DFT results

At the r²SCAN+D4, for the best-conducting or the mean polarisation level, IrTi₅ (Cmmm) (remark: above a zero of ε1 at 0.56 eV that is too damped to count) shows a first plasmon energy Ep (best-conducting or mean polarisation) of 10.05 eV.